ordered Mg0.125Zn0.875Se (#216), Sc_Zn center, ordered alloy, Wyckoff position 4b, coordinated by 4 Se at an average distance of 2.47 Å; HSE; minimum Sc–Se interatomic distance in charge state +1: 2.56 angstrom; off-center displacement of Sc (charge state +1): 0.03 angstrom